Computed values

## Sr$_{2}$Ir$_{4}$InSb$_{3}$ (P$\bar{4}$m2)
r2SCAN-L results
density of states within about 0.4 eV of the Fermi energy: 0.567 states/eV per atom

## hP12-WB2 (P63/mmc), Te substituting for B (site 2 of 3), 1 in 32
r2SCAN+SOC results
density of states within about 0.4 eV of the Fermi energy: 0.292 states/eV per atom

## TiRu3RhAl3 (P4mm), Mo substituting for Ti, 1 in 4
HSE06 results
density of states within about 0.4 eV of the Fermi energy: 0.294 states/eV per atom

## TiMo4 (R-3m), Sc substituting for Ti, 1 in 7
r2SCAN results
density of states within about 0.4 eV of the Fermi energy: 0.587 states/eV per atom

## Ir$_{5}$In$_{2}$Sn$_{5}$ (I4mm), zinc substituting for indium, site fraction 1/6
HSE06 results
remark: doubtful: the average over energy may be far from the value at the Fermi level itself, and can even change the other way
density of states within about 0.4 eV of the Fermi energy: 0.318 states/eV per atom

## Y$_{6}$NiSiGe (P$\bar{6}$)
optB86b-vdW results
density of states within about 0.4 eV of the Fermi energy: 1.260 states/eV per atom

## BaPt4Pd8 (C2/m), neutral Pd interstitial, 26-atom cell
r2SCAN results
density of states within about 0.4 eV of the Fermi energy: 1.034 states/eV per atom

## Zr$_{4}$FeRu$_{3}$Co$_{16}$ (P$\bar{4}$3m)
r2SCAN results
density of states within about 0.4 eV of the Fermi energy: 0.975 states/eV per atom
spin polarization ratio near the Fermi energy: -57.07 %
max. atomic spin moment m$_{s}$: 3.168 Bohr magnetons
alloy formation enthalpy from the F$\bar{4}$3m parent compounds ZrFeCo$_{4}$ and ZrRuCo$_{4}$: -1.598 meV atom⁻¹

## In$_{5}$Ga$_{2}$As$_{2}$Sb$_{5}$ (R3m)
r2SCAN+D3(BJ)-ATM results
density of states within about 0.4 eV of the Fermi energy: 0.052 states/eV per atom

## monoclinic La2Y2LuP5 (C2/m, #12)
r2SCAN results
density of states within about 0.4 eV of the Fermi energy: 0.088 states/eV per atom

## BaMg$_{8}$Al$_{4}$ (I4/mmm)
HSE06 results
density of states within about 0.4 eV of the Fermi energy: 0.329 states/eV per atom

## Au2CuSn (R3m), Zn substituting for Au (11-fold site), 12.5% Zn
r2SCAN results
density of states within about 0.4 eV of the Fermi energy: 0.329 states/eV per atom

## PtNi$_{2}$Cu$_{3}$Al$_{6}$ (P4mm), cobalt substituting for nickel (site 1 of 2), site fraction 1/8
r2SCAN results
density of states within about 0.4 eV of the Fermi energy: 0.265 states/eV per atom

## ScRh$_{4}$Ga$_{3}$ (Pmmm), neutral antisite scandium on the rhodium sublattice (next to 6 Ga, 6 Rh and 2 Sc), 32-site supercell
PBEsol results
density of states within about 0.4 eV of the Fermi energy: 0.384 states/eV per atom

## Ru$_{5}$Si$_{3}$ (P6$_{3}$/mcm), neutral antisite ruthenium on the silicon sublattice, 32-site supercell
r2SCAN results
density of states within about 0.4 eV of the Fermi energy: 0.700 states/eV per atom

## NiCu$_{2}$Al$_{3}$ (P4/mmm), lithium substituting for copper, site fraction 1/8
r2SCAN results
density of states within about 0.4 eV of the Fermi energy: 0.212 states/eV per atom